Simulation summary

compound & case & functional & remark & result \\
\hline
N₂ interstitial in amorphous Ga-Zn oxide with a cation ratio of Ga:Zn = 1:1 & void-adjacent site where it sits as molecular N₂ in charge state 0, neither N bonded to a metal, E_F at the CBM, relative to N₂ gas & r2SCAN & a learned potential made the glass; not checked against measurements; without dispersion; one site in one model & energy of formation for charge state 0 1.08 eV \\
atomic H on Cl-precovered Mo(110) (7.1 Cl/nm²) & A = 1.12 nm² & r2SCAN+rVV10//rev-vdW-DF2 & the same calculation in rev-vdW-DF2 missed its lab check on clean surfaces & formation energy relative to H₂(g) -0.34 eV; shift in adsorption energy vs. the clean surface (positive if weaker) 0.47 eV \\
Nb(CH₃O)₄ on Si-terminated NbSi₂(101̄2) & - & optB88-vdW//rev-vdW-DF2 & the same calculation in rev-vdW-DF2 missed its lab check; some starts fell apart, so it may be short-lived & formation energy referenced to solid Nb and gas-phase CH₄, H₂O and H₂ -0.59 eV \\
Co(CH₂CCH₂)(CO)₂ on Co(0001) & - & r2SCAN+rVV10//rev-vdW-DF2 & the same calculation in rev-vdW-DF2 missed its lab check; its magnetic state may differ from rev-vdW-DF2's; some starts fell apart, so it may be short-lived & formation energy referenced to solid Co and gas-phase CH₄, H₂O and H₂ 6.78 eV \\
SiCl₂OC(CH₃)(CHC(CH₃)(O)) surface species on Ni/Si-terminated NiSi(111) & - & optB88-vdW//rev-vdW-DF2 & the same calculation in rev-vdW-DF2 missed its lab check; the surface itself rearranges & formation energy, gas references CH₄, H₂O, SiH₄, HCl and H₂ 0.13 eV \\
cyclo[CH2CH2CH2CHCHCH] adsorbed on Ru(10-11) & - & rev-vdW-DF2 & this method missed its lab check & formation energy ΔE_f with respect to gaseous CH₄ and H₂ 3.65 eV \\
CHNC(CH3)NC adsorbed on Co/Si-terminated CoSi(100) & - & rev-vdW-DF2 & this method missed its lab check & energy of formation from CH₄(g), NH₃(g) and H₂(g) 5.59 eV \\
CCHCHCCCH₂CH₂CO on Ir(211) & - & RPBE//rev-vdW-DF2 & the same calculation in rev-vdW-DF2 missed its lab check & energy of formation from CH₄(g), H₂O(g) and H₂(g) 9.45 eV \\
CH₃CH₂CH₂ on Co/Si-terminated CoSi₂(110) & - & optB88-vdW//rev-vdW-DF2 & the same calculation in rev-vdW-DF2 missed its lab check & formation energy ΔE_f with respect to gaseous CH₄ and H₂ 1.21 eV \\
oxygen interstitial (O_i) in amorphous InGaZnO₄ & at a site where it rests at charge 0 as a peroxide ion, with O bonded to Zn at 1.97 Å, Zn at 2.02 Å, In at 2.52 Å, and O bonded to Ga at 1.92 Å, In at 2.23 Å, Fermi level at the conduction band minimum, against ½O2 & HISS & a learned potential made the glass; not checked against measurements, and a related check on crystals missed; a single hole may be bound too weakly; one site in one model; a lower form of another sort isn't counted & energy of formation for charge state -1 0.13 eV \\
CCCCC on Rh(211) & - & RPBE//rev-vdW-DF2 & the same calculation in rev-vdW-DF2 missed its lab check & formation energy ΔE_f with respect to gaseous CH₄ and H₂ 9.40 eV \\
BBB on Ru/Si-terminated RuSi(110) (CsCl prototype) & - & rev-vdW-DF2 & this method missed its lab check; the surface itself rearranges & formation energy ΔE_f with respect to gaseous BH₃ and H₂ -1.53 eV \\